Calculated properties

Calculations on a (112)-oriented surface of ZrNbFe2Co2Ga2 (P-4m2, No. 115) with r²SCAN+rVV10 yield a work function Φ of 4.5 eV.

With r2SCAN meta-GGA, we obtain for a (010)-oriented surface of Hf3Se (Cmcm, No. 63) a work function Φ of 3.9 eV.

Calculations on a (0001)-oriented surface of As (arsenic) (R-3m, No. 166) with r²SCAN+rVV10 yield a work function Φ of 4.3 eV. When As (amorphous) is measured, the work function is 4.66 eV (300 K, photoelectric emission).

With DFT (PBEsol), we obtain for a (110)-oriented surface of CuAl2-type iron digermanide a work function Φ of 4.7 eV.